Simulation summary

Crystal, Space group, System, Method, Remark, Defect formation enthalpy ΔH_f [eV]
Sc5Ga2Sn, "Fmmm, orthorhombic", "neutral scandium on the gallium site (ScGa), 32-atom cell, from the pure elements", MACE-MPA-0 (machine-learned potential), -, 2.55
YPdAl5, P4/mmm, "neutral N interstitial, 28-atom cell, from the pure elements", SCAN+rVV10, doubtful: it includes the strain energy of another functional's geometry, -1.38
Hf2ZrNi4Si4, C2/m, "neutral Ni vacancy, 33-atom cell, from the pure elements", GGA-PBEsol, -, 2.23
YLu2ScO6, "R3, rhombohedral", "neutral vacant lutetium site (VLu) (site 1 of 2), 30-atom cell, from the pure elements", MACE-MPA-0 (machine-learned potential), -, 12.66
VNi14Ga, "P4/mmm, tetragonal", "neutral vacant nickel site (Va_Ni) (site 5 of 5), 32-atom cell, from the pure elements", MACE-MPA-0 (machine-learned potential), -, 1.60
PbBi2Po4, R-3m, "neutral Bi interstitial, 28-atom cell, from the pure elements", DFT-LDA, -, 1.75
Ba2AgZn3Sn4, "P-4m2, tetragonal", "neutral vacant tin site (VSn) (site 3 of 3), 30-atom cell, from the pure elements", r²SCAN+SOC, -, 1.87
Y2HfN3, "I4/mmm, tetragonal", "neutral vacant nitrogen site (VN) (next to 4 Hf and 2 Y), 30-atom cell, from the pure elements", MS-PBEl, doubtful: it includes the strain energy of another functional's geometry, 3.28
Ta5W3, P4/mmm, "neutral Ta vacancy (site 1 of 3), 32-atom cell, Ta-rich", r²SCAN, -, 5.35
Ge3Si3N8, "P3, trigonal", "neutral interstitial lithium atom (Li_i), 28-atom cell, from the pure elements", r²SCAN, -, 1.13
Sc5As3, "P63/mcm, hexagonal", "neutral native arsenic interstitial (As_i), 32-atom cell, As-rich", GGA-PBEsol, -, -1.32
Ba2Mg17, R-3m, "neutral Mg vacancy (12-fold site), 38-atom cell, Ba-rich", vdW-DF-cx, doubtful: it includes the strain energy of another functional's geometry, 1.04
Rh7Co, Fm-3m, "neutral Co-on-Rh antisite (next to 2 Co and 10 Rh), 32-atom cell, Rh-rich", GGA-PBEsol, not the ground state, -0.09
Sn5Ge5Si6, "P1, triclinic", "neutral vacant germanium site (VGe) (site 2 of 5), 32-atom cell, from the pure elements", r²SCAN, doubtful, 1.04
Ga5AlSb6, Pmm2, "neutral O interstitial, 24-atom cell, from the pure elements", HSE, doubtful: it includes the strain energy of another functional's geometry, -1.88
LiHg2AlSe4, "I-4, tetragonal", "neutral mercury on the lithium site (HgLi), 40-atom cell, from the pure elements", r²SCAN, -, 2.98